| Formula | Case | Functional | Remark | Free energy of adsorption with harmonic vibrational contributions at 200 °C and 10 Pa [eV] | Free energy of adsorption with harmonic vibrational contributions at 300 °C and 10 Pa [eV] | Free energy of adsorption with harmonic vibrational contributions at 400 °C and 10 Pa [eV] |
|---|---|---|---|---|---|---|
| AlH2Cp adsorbed on Al-terminated D023-ZrAl3(110) | - | RPBE//rev-vdW-DF2 | the same calculation in rev-vdW-DF2 missed its lab check on binding energies | -0.17 | 0.11 | 0.39 |
| iPr-dad adsorbed on Al-terminated NiAl(100) | iPr-dad: 1,4-diisopropyl-1,4-diazabutadiene | rev-vdW-DF2 | this method missed its lab check on binding energies | -2.63 | -2.31 | -1.99 |